{"formula": "ilmenite-type NaNbO3", "sg": "R-3, No. 148", "xc": "r2SCAN meta-GGA", "formation energy [eV atom⁻¹]": -2.74, "experiment": "NaNbO3 (Pbcm): formation enthalpy = -1315.9 kJ/mol, or -2.7277 eV/atom (298 K)"}
{"formula": "Ra2SrTeO6", "sg": "Fm-3m", "xc": "r2SCAN meta-GGA", "formation energy [eV atom⁻¹]": -2.51}
{"formula": "Gd3CoNi", "sg": "C2/m", "xc": "r2SCAN meta-GGA", "formation energy [eV atom⁻¹]": -0.14}
{"formula": "orthorhombic MgSiO3 perovskite", "xc": "r2SCAN meta-GGA", "formation energy [eV atom⁻¹]": -2.87, "experiment": "formation enthalpy = -1450 kJ/mol (perovskite, 298 K)"}
{"formula": "UNbO5F", "sg": "P-1", "xc": "r2SCAN+rVV10", "formation energy [eV atom⁻¹]": -3.15}
{"formula": "BaPd", "sg": "Cmcm", "xc": "r2SCAN+rVV10", "formation energy [eV atom⁻¹]": -0.56}
{"formula": "Np2NiB2N2", "sg": "P-4m2, No. 115", "xc": "r2SCAN meta-GGA", "formation energy [eV atom⁻¹]": -0.89}
{"formula": "TlScS2", "sg": "P-3m1, No. 164", "xc": "r2SCAN+rVV10", "formation energy [eV atom⁻¹]": -1.57}
{"formula": "CaZn(CO3)2", "sg": "R-3", "xc": "r2SCAN meta-GGA", "formation energy [eV atom⁻¹]": -2.00}
{"formula": "Gd3Sc3OsPd2", "sg": "P-62m", "xc": "r2SCAN meta-GGA", "formation energy [eV atom⁻¹]": -0.55}
{"formula": "K2ZrO2(O2)", "sg": "C2/c, No. 15", "xc": "r2SCAN meta-GGA", "formation energy [eV atom⁻¹]": -2.32}
{"formula": "LuIrSb", "sg": "F-43m", "xc": "r2SCAN meta-GGA", "formation energy [eV atom⁻¹]": -0.94}
{"formula": "Y3ThP4", "sg": "I4/mmm, No. 139", "xc": "r2SCAN meta-GGA", "formation energy [eV atom⁻¹]": -1.85}
{"formula": "LaCoNi3Zn", "sg": "P-6m2, No. 187", "xc": "r2SCAN meta-GGA", "formation energy [eV atom⁻¹]": -0.20}
{"formula": "RbYS2", "sg": "R-3m, No. 166", "xc": "r2SCAN meta-GGA", "formation energy [eV atom⁻¹]": -2.16}
{"formula": "NbAu5Cd", "sg": "Cm, No. 8", "xc": "r2SCAN meta-GGA", "formation energy [eV atom⁻¹]": -0.12}